Simulation summary

| Formula | Symmetry | System | Functional | Result |
|---|---|---|---|---|
| Hf3Te2 | I4/mmm | (001) slab, terminated by Te over Hf | r2SCAN+rVV10 | vacuum work function 4.09 eV |
| MgTa2O6 | P42/mnm | Cr on Mg's site | r2SCAN with HSE06 band edges | no. of unpaired electrons for defect charge +4 0.00; no. of unpaired electrons for defect charge +3 1; no. of unpaired electrons for defect charge +2 2; no. of unpaired electrons for defect charge +1 3; no. of unpaired electrons for defect charge 0 4 |
| L12 scandium trialuminide | - | (110) slab, terminated by half a layer of Al over ScAl | r²SCAN | outward displacement of the outermost Al atoms relative to the slab centre -0.15 Å |
| IrRhCl6 | C2 | - | r2SCAN+rVV10 | exfoliation energy 14.6 meV/Å^2; exfoliation energy per atom 57 meV atom⁻¹; single-layer ionisation potential 6.67 eV |
| NiAs-type vanadium phosphide | P6_3/mmc | (10-10) slab, terminated by P over 2 V | r²SCAN | specific surface energy 1.60 J/m^2 |
| Ca6MgAl | I4/mmm | (103) surface, ending in half a plane of Mg over Ca | r²SCAN | tensile surface stress τ averaged over in-plane directions 0.6 N/m |
| cadmium germanium nitride | Pna2_1 | C_N, 4a position with (x, y, z) = (0.11, 0.16, 0.42) | HSE06 | transition level ε(+3/0) measured from the VBM 0.60 eV; transition level ε(+3/0) measured down from the CBM 1.67 eV; transition level ε(0/-1) measured from the VBM 1.37 eV; transition level ε(0/-1) measured down from the CBM 0.90 eV |
| bixbyite yttrium oxide | - | N_O–Ca_Y center | r²SCAN | binding energy for (Ca_Y–N_O)^{•••} from Ca_Y′ + N_O^{••••} (isolated defects minus complex) 1.71 eV; binding energy for (Ca_Y–N_O)^{••} from Ca_Y′ + N_O^{•••} (isolated defects minus complex) 1.65 eV; binding energy for (Ca_Y–N_O)^{•} from Ca_Y′ + N_O^{••} (isolated defects minus complex) 0.82 eV; binding energy for (Ca_Y–N_O)′ from Ca_Y′ + N_O^{×} (isolated defects minus complex) 0.01 eV; binding energy for (Ca_Y–N_O)′′ from Ca_Y′ + N_O′ (isolated defects minus complex) -0.57 eV |
| In2Mg2Se5 | P-3m1 | In_Mg | HSE06 | transition level ε(+1/0) measured from the VBM 1.43 eV; transition level ε(+1/0) measured down from the CBM 0.01 eV |
| Zr4Sr4O11 | Pm | V_O^{×}, lattice site 1a (0.57 0 0.95), μ_O at the O-rich limit | r²SCAN | formation energy E_f 6.52 eV |
| MnNaK2O4 | Fddd | (101) slab, terminated by K over Na | r2SCAN+U | on-site magnetic moment μ of the outermost Mn atoms 1.53 μB |
| wurtzite gallium nitride | P6_3mc | Cd_Ga–C_Ga center | r²SCAN | transition level ε(+1/0) measured from the VBM 0.41 eV |